| Crystal | Space group | System | Method | Remark | Result |
|---|---|---|---|---|---|
| Hf2RuSi2 | P4/mbm | neutral vacancy on the Hf sublattice (V_{Hf}), 30 atoms per supercell | HSE06 | - | near-Fermi-level density of states (DOS, window half-width ≈ 0.4 eV) 0.301 states/eV per atom |
| Mn2Co3Ga | P-3m1 | neutral Mn-on-Co antisite (next to 3 Ga and 5 Mn), 36-atom cell | SOGGA | doubtful | near-Fermi-level density of states (DOS, window half-width ≈ 0.4 eV) 0.686 states/eV per atom; degree of spin polarisation around E_F 70.30 %; total spin magnetic moment of the cell 46.01 Bohr magnetons; max. atomic spin moment m_s 2.698 Bohr magnetons |
| PdAu2Cu4Sn5 | P3m1 | neutral Sn-on-Cu antisite defect (Sn_{Cu}) (site 1 of 4), 36 atoms per supercell | PBEsol | - | near-Fermi-level density of states (DOS, window half-width ≈ 0.4 eV) 0.402 states/eV per atom |
| Ca3Sn | P63/mmc | - | HSE06 | - | near-Fermi-level density of states (DOS, window half-width ≈ 0.4 eV) 0.302 states/eV per atom |
| AgInSe2 | R-3m | Cd at the In position (Cd_{In}), 1 out of 7 | AM05 | - | near-Fermi-level density of states (DOS, window half-width ≈ 0.4 eV) 0.387 states/eV per atom |
| Ag7Au2Cu6 | R3 | - | PBEsol | - | near-Fermi-level density of states (DOS, window half-width ≈ 0.4 eV) 0.304 states/eV per atom; excess enthalpy over a mechanical mixture of P-3m1 Au3Cu2 and P-3m1 Ag3Cu2 -13.39 meV atom⁻¹ |
| Sc15TaPt4Pd8Zn4 | R3m | - | HSE06 | - | near-Fermi-level density of states (DOS, window half-width ≈ 0.4 eV) 0.531 states/eV per atom |
| InAl5N3P3 | P3m1 | - | r2SCAN+D3(BJ)+SOC | - | near-Fermi-level density of states (DOS, window half-width ≈ 0.4 eV) 0.077 states/eV per atom |
| PtPdGe4 | R-3m | neutral Ge-on-Pd antisite defect (Ge_{Pd}), 24 atoms per supercell | r2SCAN | - | near-Fermi-level density of states (DOS, window half-width ≈ 0.4 eV) 0.375 states/eV per atom |
| Mg5Sn2 | C2/c | - | LDA | - | near-Fermi-level density of states (DOS, window half-width ≈ 0.4 eV) 0.363 states/eV per atom |
| Ti2MnPd9 | P4/mmm | Re at the Mn position (Re_{Mn}), 1 out of 4 | r2SCAN | - | near-Fermi-level density of states (DOS, window half-width ≈ 0.4 eV) 0.378 states/eV per atom; degree of spin polarisation around E_F 12.98 %; total spin magnetic moment of the cell 14.47 Bohr magnetons; max. atomic spin moment m_s 4.397 Bohr magnetons |
| YbPtSb | F-43m | neutral Yb-on-Pt antisite defect (Yb_{Pt}), 24 atoms per supercell | OFR2 | - | near-Fermi-level density of states (DOS, window half-width ≈ 0.4 eV) 0.575 states/eV per atom |
| LiAg3Ru2O6 | C2/m | Nb substituting for Ru, 1 in 6 | r2SCAN | doubtful: two programs disagree under PBEsol | near-Fermi-level density of states (DOS, window half-width ≈ 0.4 eV) 0.198 states/eV per atom; total spin magnetic moment of the cell 9 Bohr magnetons; max. atomic spin moment m_s 1.295 Bohr magnetons |
| NbSn2S4Se2 | C2/m | - | r2SCAN+D3(BJ) | - | near-Fermi-level density of states (DOS, window half-width ≈ 0.4 eV) 0.280 states/eV per atom |
| Cu2Ti3CrS8 | R-3m | Te substituting for S (next to 1 Cu and 3 Ti), 1 in 16 | r2SCAN | not the ground state | near-Fermi-level density of states (DOS, window half-width ≈ 0.4 eV) 0.390 states/eV per atom; max. atomic spin moment m_s 2.885 Bohr magnetons |
| TiNi2Si3 | I4/mmm | Pd at the Ni position (Pd_{Ni}) (5-fold site), 1 out of 16 | PBEsol | doubtful: it relaxed to a cell whose proportions differ from the given one's by over 8% | near-Fermi-level density of states (DOS, window half-width ≈ 0.4 eV) 0.453 states/eV per atom |
| Ca4YSe5 | I4/m | - | HSE06 | - | near-Fermi-level density of states (DOS, window half-width ≈ 0.4 eV) 0.220 states/eV per atom |
| Co2AgCu2 | R3m | Li substituting for Cu (next to 6 Co and 6 Cu), 1 in 14 | PBEsol | - | near-Fermi-level density of states (DOS, window half-width ≈ 0.4 eV) 0.906 states/eV per atom; degree of spin polarisation around E_F -64.46 %; total spin magnetic moment of the cell 22.14 Bohr magnetons; max. atomic spin moment m_s 1.675 Bohr magnetons |
| CaY2Ag6 | P6/mmm | neutral Y vacancy, 27-atom cell | HSE06 | - | near-Fermi-level density of states (DOS, window half-width ≈ 0.4 eV) 0.464 states/eV per atom |
| La5Pb3Se | P63/mcm | neutral interstitial C atom (C_{i}), 36 atoms per supercell | HISS | - | near-Fermi-level density of states (DOS, window half-width ≈ 0.4 eV) 0.391 states/eV per atom |
| VNiGe | Pnma | - | PBEsol | - | near-Fermi-level density of states (DOS, window half-width ≈ 0.4 eV) 0.891 states/eV per atom |
| Ta6W5Ru | Immm | neutral interstitial H atom (H_{i}), 24 atoms per supercell | r2SCAN | - | near-Fermi-level density of states (DOS, window half-width ≈ 0.4 eV) 0.481 states/eV per atom |
| CoNi3Si8 | Cmmm | - | PBEsol | - | near-Fermi-level density of states (DOS, window half-width ≈ 0.4 eV) 0.220 states/eV per atom |
| VPt8 | I4/mmm | - | OFR2 | - | near-Fermi-level density of states (DOS, window half-width ≈ 0.4 eV) 1.014 states/eV per atom |